Simulation summary

Compound	Space group	System	Functional	Remark	Isotropic ¹⁴N hyperfine coupling a [MHz]	Axial ¹⁴N hyperfine coupling b (A∥ = a + 2b) [MHz]	Quadrupole coupling eQVzz/h of ¹⁴N [MHz]	Net spin on the atom (in its Voronoi cell) [electrons]
β-silicon nitride	#176	complex formed by carbon replacing nitrogen and carbon replacing nitrogen, charge -1, spin 1/2, on the N site with 3 Si at a mean 1.73 Å and the N site with 3 Si at a mean 1.73 Å, about C3h symmetry, nucleus: N with 3 Si at 1.74 Å, 3.0 Å from the atom with the most spin, mean of 2 alike	PBEsol on HSE06 geometries	this charge is never the stable one	3.10	1.55	-2.10	0.031